compound & space group & functional & remark & energy relative to the composition-weighted average of Y3Zn2In and Y3Hg2In in their P4/mmm forms [meV/atom] \\
\hline
Y6Zn3HgIn2 & I4mm, No. 107 & LDA & doubtful: it includes the strain energy of another functional's geometry & 3.423 \\